Computed values

At the HSE06 ΔSCF on r2SCAN+rVV10 geometries level, a surface Al atom (bonded to 3 O, and to F of the adsorbate; 0.4 Å above the adsorbate-free surface's top heavy atom) beside intact adsorbed SiF2 on clean α-Al2O3(0001) (surface concentration Γ = 0.73 nm⁻²) (remark: its lab check passed, but had no case like this; partly dissociated, with a bond stretched by over 18%; its calibration, in a metal, may not carry over; at best metastable, as a reacted form is lower) shows a binding energy Eb of the aluminum 2p3/2 level with respect to the vacuum level of the surface without adsorbates (calibrated to one measured line) of 79.36 eV.